Computed values

Ga-Zn-O in the amorphous phase (Ga:Zn at. ratio 5:1), 11 O atoms (those within 4 Å of the defect) at interstitial H (charge -1; as H on metal; nearest metals Ga at 1.6 Å, Ga at 2.1 Å, Ga at 3.0 Å, Ga at 3.1 Å and Zn at 3.3 Å) by r2SCAN (remark: not checked against measurements; a learned potential made the glass; usually not the lowest form at this charge; includes a lasting rearrangement of the glass; without the cell's charged background, about 0.2 eV higher per unit of positive charge) => mean initial-state O 1s binding-energy shift (relative to the same atoms without the defect) -0.06 eV
gas-phase ion-pair formation e⁻ + Ni(vtms)(CO)2 → Ni(vtms)(CO)⁻ + CO⁺ + e⁻, vtms: vinyltrimethylsilane by ωB97M-V//ωB97X-D3(BJ) (remark: not checked against measurements; the double hybrid and the other functionals disagree) => thermochemical threshold energy at 0 K 15.05 eV
amorphous In-Zn oxide (In:Zn = 1:1), In atom (bonded to 5 O at 2.08 to 2.21 Å), defect-free, quenched sample 1 by LAK on r²SCAN geometries (remark: such values missed their lab check, which had only other elements; a learned potential made the glass) => quadrupole coupling C_Q of ¹¹⁵In 337 MHz
Mo Σ7 (321)[-111] symmetric tilt GB (bcc) containing B, one solute per 0.93 nm² of boundary area by r2SCAN (remark: not checked against measurements) => free-surface segregation energy from an interstitial site in bulk Mo (negative if bound) (solute left where the cleavage finds it) -2.12 eV
amorphous InGaZnO_x (In/Ga/Zn molar ratio 5/1/6), Zn atom (neighbours O at 1.98, 2.02, 2.03, 2.10 and 2.25 Å; nearest metal Zn at 2.92 Å), quenched, defect-free, sample ID 1 by r²SCAN ΔSCF (remark: not checked against measurements; a learned potential made the glass) => core-level Zn 2p binding-energy shift (relative to its element's mean in the defect-free film) -0.21 eV
the reaction TiBr4* + SiCl3* → TiBr3* + SiBrCl3* on Si-terminated C54-TiSi2(111) by rev-vdW-DF2 (remark: this method puts whole depositions too far uphill) => reaction energy (each species adsorbed separately) 0.68 eV
low-density a-InGaZnO₄ (ρ = 5.24 g/cm³), O atom (bonded to 2 In and 2 Zn at 1.96 to 2.22 Å), quenched, defect-free, sample ID 3 by LAK on r²SCAN geometries (remark: such values missed their lab check; a learned potential made the glass) => quadrupole coupling C_Q of ¹⁷O 2.57 MHz
Si2ON2 (Cmc21), Zn on Si's site by DD-RSH-CAM => distance from the Zn atom to its nearest neighbour, O (charge 0) 1.80 Å, displacement of the Zn atom from the lattice site (charge 0) 0.21 Å, distance from the Zn atom to its nearest neighbour, O (charge -1) 1.84 Å, displacement of the Zn atom from the lattice site (charge -1) 0.21 Å, distance from the Zn atom to its nearest neighbour, O (charge -2) 1.87 Å, displacement of the Zn atom from the lattice site (charge -2) 0.11 Å
Li2CuP (P63/mmc), r2SCAN structure by r²SCAN + Boltzmann transport with a constant relaxation time (remark: this method missed its lab check on Hall coefficients for a constant mean free path; so anisotropic that a polycrystal's value can lie far from the mean) => ordinary weak-field Hall coefficient at 295 K (negative if electron-like) (field along a) -30.8 ×10⁻¹⁰ m³/C, ordinary weak-field Hall coefficient at 295 K (negative if electron-like) (field along c) 15.8 ×10⁻¹⁰ m³/C, ordinary weak-field Hall coefficient at 295 K (negative if electron-like) (averaged over directions) -15.2 ×10⁻¹⁰ m³/C
isolated neutral Cd–Au atom pair, lowest state found, repulsive part of V(R), classical collision of moving Au with stationary Cd, lab-frame projectile energy by scalar-relativistic r²SCAN (remark: not checked against measurements) => nuclear stopping cross section (at 275 eV) 728 eV Å², nuclear stopping cross section (at 826 eV) 1430 eV Å², nuclear stopping cross section (at 2752 eV) 2730 eV Å², nuclear stopping cross section (at 8256 eV) 4620 eV Å²
H-covered Ge(110), reaction Ge2H6(g) + H* → GeH3* + GeH4(g) (exchange with a surface group; the molecule's Ge atom gives one of its own H atoms to the leaving group, and takes the surface's) at a surface Ge atom, 1.36 nm² cell by r²SCAN+rVV10 => length of the new Ge-Ge bond in the product 2.43 Å, length of the new Ge-H bond in the product 1.52 Å
reaction of MoO₂Br₂ with SiHCl₃ to form MoO₂(SiCl₃)Br and HBr in the gas phase by CCSD(T)//ωB97X-D3(BJ) (remark: not checked against measurements; a species has a lower, rearranged form) => reaction enthalpy at 298 K 122.3 kJ/mol
clean Si(001)-(2×1) with one P substituted at the closest like top-layer site that is not bonded to the reaction site, reaction AsH3(g) → AsH2* + H* (dissociative adsorption) at the two atoms of one dimer (bare Si and bare Si), cell cross-section 2.36 nm² parallel to the surface by r²SCAN+rVV10 (remark: not checked against measurements; the adsorbed state is at another site) => adsorption energy before reaction (negative if bound) -1.03 eV
gas-phase dissociative electron attachment e⁻ + Cu(acac)(PF3) → Cu(PF3) + acac⁻, acac: acetylacetonato by B2GP-PLYP-D3(BJ)//ωB97X-D3(BJ) (remark: not checked against measurements) => thermochemical threshold energy at 0 K 1.96 eV
Si-for-Ti substitution in amorphous Ti₃₈B₂₅N₃₇, site-averaged by r2SCAN (remark: not checked against measurements; a learned potential made the glass) => substitution energy (against bulk Si and bulk Ti) 3.18 eV
3C-SiC (F-43m), Li on Si's site, neutral, 3 unpaired electrons, 1e20 defects/cm³ by PBEsol (partly with r²SCAN force constants) + T-matrix and Boltzmann transport (remark: the same calculation in r2SCAN missed its lab check; leaves out scattering by the defect's spin or reorientation; the change in the bonds probably reaches beyond the atoms calculated; from a small supercell, whose images affect the defect strongly) => mean phonon-defect scattering rate from the mass change alone (2 THz) 0.041 ns⁻¹, mean phonon-defect scattering rate from the mass change alone (3 THz) 0.21 ns⁻¹, mean phonon-defect scattering rate from the mass change alone (4 THz) 0.67 ns⁻¹, mean phonon-defect scattering rate from the mass change alone (6 THz) 3.5 ns⁻¹, mean phonon-defect scattering rate from the mass change alone (8 THz) 14 ns⁻¹, mean phonon-defect scattering rate from the mass change alone (12 THz) 84 ns⁻¹
AlN(10-10), with one NH2 on each top Al and one H on each top N, etch step *Al + *NH2 + HF(g) + HF(g) → *Al-F + HF(g) + NH3(g) (HF turning NH2 into NH3, with a second HF as the proton's relay), 0.93 nm² cell by RPBE//r²SCAN+rVV10 (remark: not checked against measurements; a higher saddle may lie on the way; the saddle covers only a later part of the step; the saddle covers only part of the step) => reverse barrier (from the adsorbed products) 0.05 eV
a-TiO₂ (4.1 OH/nm²), reaction O-H* + MoCl5 → O-MoCl4* + HCl at a full inhibitor layer of 3-hexyne (bound by hexyne + H* → C6H11*; 2.7 per nm²), cell footprint 1.46 nm² by optB88-vdW//r²SCAN+rVV10 (remark: not checked against measurements; from a constrained structure, not a true saddle; one patch of a glass that a learned potential made) => transition-state energy (relative to the separated reactants) -0.20 eV, activation barrier (from the adsorbed state) 0.81 eV, shift of the transition-state energy by the inhibitor (inhibited less uninhibited surface, each at its best site) 0.70 eV
bare RuAl(110) surface, surface Al atom (bonded to 6 Ru and 3 Al, and to S of the adsorbate; level with the adsorbate-free surface's top heavy atom) beside adsorbed atomic S, 1.00 nm⁻² coverage by RPBE ΔSCF on r²SCAN+rVV10 geometries (remark: its lab check passed, but had no case like this) => core-level Al 2p3/2 binding-energy shift (relative to the substrate's own line) 0.54 eV
asymmetric Σ3 (11-1)/(-1-15) [1-10] tilt boundary in diamond-cubic silicon by PBEsol (remark: from thin grains and few k-points, so it can be tenths of an eV off; a lower structure may exist) => highest occupied level relative to the bulk valence band maximum -0.14 eV, lowest empty level relative to the bulk conduction band minimum 0.17 eV
the gas-phase reaction Bi(NEt2)3 + NH3 → Bi(NH2)(NEt2)2 + HNEt2 by PBE0-D3(BJ) => magnitude of the transition state's imaginary frequency 1034 cm-1, N-H distance in the transition state (breaking bond) 1.386 Å, Bi-N distance in the transition state (breaking bond) 2.334 Å, N-H distance in the transition state (forming bond) 1.209 Å, Bi-N distance in the transition state (forming bond) 2.556 Å
the fourth intermediate in the aqueous cleavage of the Si-N bond of Si(NH2)F2-NH2 (a cluster model of silicon nitride) by H3PO4, 3 further explicit waters, etchant at 1 mol/L, associative path; at this point: adduct by ωB97M-V/SMD//B3LYP-D4 => Si-N Wiberg bond order (bond to the leaving group) 0.50, intrinsic atomic orbital charge on the central Si 1.97 e, intrinsic atomic orbital charge on the leaving N -0.77 e, Si-O Wiberg bond order (new bond) 0.70
a-Ta₂O₅ (4.7 OH/nm²), reaction HfCp2Me2 → Hf(C5H5)2Me* + Me* (HfCp2Me2 = bis(cyclopentadienyl)dimethylhafnium), lateral cell area 1.27 nm², under 10 Pa of gas by transition-state theory on r²SCAN+rVV10 (remark: this method missed its lab check on sticking probabilities; one patch of a glass that a learned potential made; the slab has a lower form; with estimated vibrations) => log10 of the prefactor of the reaction from the adsorbed state in s⁻¹ (250 °C) 12.5, log10 of the rate constant of the reaction from the adsorbed state in s⁻¹ (250 °C) 5.4
(0001) surface of β-Si₃N₄ bearing 6.0 NH₂ and 6.0 NH per square nanometer, gain peak (mostly the N-H stretch of hydrogen-bonded NH2 bonded to Mo and Si) in the infrared difference spectrum (after less before, reacting groups only, field normal to the surface, 20 cm-1 line width) of the step Mo(CO)6 → Mo(CO)5* + CO, cell covering 1.5 square nanometres by r²SCAN+rVV10 (remark: such values missed their lab check in r2SCAN+rVV10; the product may have lower forms) => harmonic wavenumber 3323 cm-1
dried a-SiO₂ slab with a free OH coverage of 1.4 nm⁻² and strained Si exposed at the surface, C atom (bonded to 3 H and Hf) of intact adsorbed Hf(MeCp)2Me(OMe), 0.69 nm⁻² coverage by r²SCAN+rVV10 (remark: one small patch, and a learned potential made the glass; the surface is metastable, as it has a lower form) => shortest bond length C-H 1.09 Å, longest bond length C-H 1.10 Å, bond length C-Hf 2.30 Å, height above the adsorbate-free surface's top heavy atom 2.1 Å
HF-induced splitting of SiF₃-OSi(OH)₃ (SiO₂ model cluster) at its Si–O bond with H₃O⁺ as co-reactant under aqueous conditions, microsolvated by 3 additional H2O, c(preassociated etchant) = 1 mol/L, associative path by PBE0-D3(BJ)/SMD//B3LYP-D4 (remark: this method missed its lab check) => Gibbs energy of the third intermediate relative to the separated reactants (adduct, 25 °C) 31.2 kJ/mol, Gibbs energy of the fourth transition state relative to the separated reactants (Si-O breaks, 25 °C) 45.1 kJ/mol, Gibbs energy of the product complex relative to the separated reactants (25 °C) 28.7 kJ/mol
gaseous NiCl(NH2), name: amidochloronickel by B2GP-PLYP-D3(BJ)//ωB97X-D3(BJ) (remark: not checked against measurements) => vertical ionization energy 9.75 eV, vertical electron affinity 2.53 eV, adiabatic electron affinity 2.57 eV, anion vertical detachment energy 2.62 eV
Al₂Ca (Fd-3m, cubic), Al interstitial (Alᵢ), two Al atoms sharing one Al site (split interstitial), lowest in energy of those found by RPBE + dilute-defect thermodynamics (remark: not checked against measurements) => effective (Arrhenius) formation energy at 300 °C (stoichiometric crystal) 2.85 eV, effective (Arrhenius) formation energy at 300 °C (0.2 at.% excess Al) 2.46 eV, effective (Arrhenius) formation energy at 300 °C (0.2 at.% excess Ca) 3.42 eV
reaction SiH2Cl2* → SiH2Cl* + Cl* on Si-terminated CoSi2(111) precovered with 6.3 CH2CHCH2 per nm², 1.12 nm² of surface per periodic cell by RPBE//rev-vdW-DF2 (remark: the layer rearranges into a higher form than its reference, and a lower one may exist; the search may have missed a lower arrangement of the layer; the clean surface was searched harder than the layer; only an estimate, as no saddle converged; it binds differently on the clean surface) => energy of the transition state less that on the clean surface, both relative to the gas 7.57 eV
Ru(0001) slab with an ordered (2×2) overlayer of O adatoms in threefold hcp positions (¼ monolayer), C atom (bonded to 3 H and C) of intact adsorbed BuOH, 0.99 nm⁻² coverage by r²SCAN on r²SCAN+rVV10 geometries (remark: the hole is probably overscreened in this small cell) => Bader charge of C (with the core hole, counting its charge) -1.10 e, adsorbate's gain of Bader electrons with the core hole (which overstates the charge transfer) 0.23
bare m-ZrO₂(-111) surface, ordered monolayer of the sulfonic acid C8H18O3S (R-SO3H → RSO3* + H*, R = octyl, H* on a surface anion), Γ = 4.51 molecules nm⁻², 2/cell by optB88-vdW on rev-vdW-DF2 geometries (remark: not checked against measurements) => reaction energy per molecule (from the uncoated surface and the gas, negative if favourable) -3.17 eV
Si₄₆N₃₂C₂₆H₂₈ model of a-SiCN:H at 21 at% H, reaction Si-N + H2O → Si-OH + H-N of one molecule with one Si-N bond, arithmetic mean across 3 typical bonds by rev-vdW-DF2 on r²SCAN+rVV10 geometries (remark: the same calculation in r2SCAN+rVV10 missed its lab check on reaction energies; the glass is a bond-switching model; this glass's gap and easiest reactions may be those of defects; many such bonds gave no path; at some sites the attacked bond doesn't fully break) => reaction energy (from the free gas and the empty glass, negative if favourable) 1.09 eV